According to LDA, Y$_{2}$Sc$_{5}$GaN$_{8}$ (C222, No. 21) has a calculated widest gap near the Fermi level of 0.224 eV and a calculated gap between filled and empty levels of 0.224 eV.
According to HSE06+D3(BJ), Sr replacing Nb (SrNb) in 2H-niobium disulphide (on 1 of 8 sublattice sites) has a substitution energy of 2.91 eV.
According to PBEsol, the Nb$_{3}$W$_{2}$Mo$_{4}$ (10-10) surface (P-3m1, No. 164) (7.8 Å slab) has a density of states within about 0.2 eV of the Fermi level of 0.916 states/eV per atom.
At the r2SCAN level, Mg3ZnAl3Ge2 (P-62m) shows a volume of 17.9 Å³/atom.
At the HSE06 level, the Fr$_{2}$NbSeBr$_{5}$ (1 0 0) surface (I4mm, No. 107) (15.1 Å slab) shows a calculated smallest direct gap of 2.443 eV.
At the HISS level, NbV$_{3}$Mo$_{2}$Si$_{4}$ (Amm2, No. 38) shows a volume of 13.6 Å³/atom.
At the r2SCAN level, the BaCaLa (1 0 0) surface (P4/nmm, No. 129) (3.9 Å slab) (remark: doubtful: a label or description may not fit the structure that was computed) shows a density of states within about 0.2 eV of the Fermi level of 1.706 states/eV per atom.
At the PBEsol+DMFT level, VSnO$_{2}$ (R-3m, No. 166) shows a largest lasting moment of a d shell in the paramagnet of 1.978 μB and a largest instantaneous moment of a d shell of 2.192 μB.
According to PBEsol, Ba$_{6}$IrPtAu$_{2}$ (R3, No. 146) has a bulk modulus of 28 GPa.
According to r2SCAN+rVV10, Ta$_{2}$VO$_{6}$ (P4$_{2}$/mnm, No. 136) (remark: not the ground state) has a largest spin moment on one atom of 2.192 μB.
According to PBEsol, the CdHg$_{2}$Zn$_{2}$S$_{5}$ (11-20) surface (R3m, No. 160) (6.0 Å slab) has a surface energy of 0.35 J/m2.
At the HSE06 level, a neutral Sn vacancy (VSn) in SrSnS$_{2}$ (Pmn2$_{1}$, No. 31) (32-site supercell) shows a mean outward shift of the defect site's first shell of neighbours of 0.113 Å and a largest shift of a host atom of 0.782 Å.